Simulation summary

crystal  case  method  remark  result
amorphous oxide with a metal composition of In:Ga:Zn = 1:4:1  H atom (neighbours Zn at 1.67 Å (which has 3 O), Zn at 2.05 Å (4 O), In at 2.15 Å (5 O); nearest O at 2.60 and 2.61 Å) at an O vacancy holding one H (charge 0; as H on metal; the missing O was bonded to 1 In, 1 Ga and 2 Zn; nearest metals Zn at 1.7 Å, Zn at 1.9 Å, Ga at 2.2 Å, In at 2.4 Å and Ga at 3.5 Å)  r2SCAN  not checked against measurements; a learned potential made the glass; this form is never the stable one in HSE06  ¹H isotropic hyperfine parameter a 3.2 MHz; ¹H HFCC (smallest-magnitude principal component) 2.0 MHz; ¹H A-tensor principal value (middle by absolute value) 2.5 MHz; principal value of A(¹H) with the largest magnitude 5.0 MHz
fcc Ir(100) with one surface Ir vacancy per cell  lateral cell area of 118 Å²  PBEsol + Boltzmann transport  the same calculation in r2SCAN missed its lab check  1 - p (0 for a specular surface) 0.521; (ρ − ρ<sub>bulk</sub>)·d per surface of a thick film 3.82 μΩ cm nm; σ<sub>diff</sub> per defect 30.5 Å²; Δ(ρt) relative to the clean surface, per defect per nm² 2.24 μΩ cm nm
gaseous Pb(NMe2)  -  PBE0-D3(BJ)  -  electric dipole moment 0.09 D; HOMO level -4.31 eV; calculated frontier orbital energy gap 2.23 eV; ZPE 212.0 kJ/mol; molar entropy under standard conditions of pressure, 298 K 334 J/(mol K); wavenumber of the strongest IR-active mode in the harmonic approximation 2966 cm⁻¹
bare AlN(10-10)  F atom (bonded to Si, and to Al of the surface; one of 2 alike) of intact adsorbed SiF4, coverage 1.08 per nm²  HSE06 ΔSCF on r2SCAN+rVV10 geometries  not checked against measurements; at best metastable, as a reacted form is lower; less sure, as electrons probably drifted into a level that the hole pulls down  chemical shift ΔE<sub>b</sub> of the fluorine 1s binding energy relative to fluorine bonded to silicon in SiF<sub>4</sub> vapour -0.04 eV
hydrogen interstitial in melt-quenched amorphous InGaZnO<sub>4</sub> (3 K/ps)  average over sites  HSE06 (relaxed in HSE06)  a learned potential made the glass; not checked against measurements  lowest single-hop oxygen-to-oxygen proton migration barrier, charge +1 0.67 eV
gaseous IrBr3  name: iridium tribromide  CCSD(T)//ωB97X-D3(BJ)  not checked against measurements  first vertical ionization energy 9.18 eV; VEA 3.23 eV
gaseous MoH5⁺  triplet, rearranged, cation of: molybdenum pentahydride  ωB97X-D3(BJ)  -  vibrational zero-point energy 1.012 eV; lowest harmonic frequency 354 cm⁻¹; highest harmonic vibrational frequency 2887 cm⁻¹
Bi_6 on H-terminated Si(100)-(2×1), one H per dimer atom  lowest-energy structure found, unreacted with the surface  HSE06+D3(BJ)//r2SCAN+rVV10  the same calculation in r2SCAN+rVV10 missed its lab check  E<sub>b</sub>/n relative to isolated gas-phase atoms (positive = bound) 2.32 eV; energy cost of dividing into two surface-bound clusters with 4 and 2 atoms 1.88 eV